Calculated properties

Compound  Symmetry  System  measured  Method  Remark  Result
NiPPd  P-62m  -  -  HSE06  -  E_form -0.6 eV per atom
Be3PbS3Se  P3m1  -  -  BLYP+U  without LO-TO splitting  maximum zone-center phonon frequency (no LO-TO splitting) 495 cm⁻¹
Mg3GeS4  I-42m  -  -  WC  -  volume per atom 24 A^3/atom
AgCdKSe2  P2/c  -  -  r²SCAN  -  volume per atom 29 A^3/atom
AgCd2Nb  P4/mmm  -  -  r²SCAN  -  near-Fermi-level density of states (DOS, window half-width ≈ 0.2 eV) 0.533 states/eV per atom; average Fermi velocity 5.554 10⁵ m/s; orientationally averaged unscreened plasma frequency 5.554 eV; Drude ħω_p (ab-plane component) 6.134 eV; intraband plasma energy for polarisation parallel to the c axis 4.156 eV; product of resistivity and electron mean free path, averaged over directions 11.22 10⁻¹⁶ Ω m²
AgBiCl6Li2  R3  -  -  PBEsol  -  calculated smallest direct gap 3.104 eV
GeTiV  Pmm2  -  -  HISS  -  calculated electronic band gap 0.0 eV
I6K2LuTl  R3  -  -  PET-OMAD-S (machine-learned potential)  -  E_form -1.3 eV per atom
LiAgGa2Te4  I-4  +1.2% uniaxial strain along [110]  -  r²SCAN+D4  -  E(ε) − E(0) 0.541 meV per atom; longitudinal stress in uniaxial tension (+) or compression (−) 0.480 GPa
In4Ga3Sb2As5  R3m  -  -  PET-OMAD-S (machine-learned potential)  -  elastic stiffness c44 22.42 GPa; Poisson's ratio (Voigt–Reuss–Hill average) 0.287; Vickers hardness HV from an empirical formula 3.946 GPa; longitudinal acoustic velocity (polycrystalline average) 3.972 km s⁻¹; speed of sound (shear waves, polycrystal) 2.171 km s⁻¹; Debye characteristic temperature from elastic data 238.7 K
chalcopyrite ZnSnP2  I-42d  -  band gap = 1.66 eV (298 K, direct)  HSE06  -  calculated smallest direct gap 1.721 eV
INaO6Sr2  R-3  -  -  HSE06  -  calculated electronic band gap 4.7 eV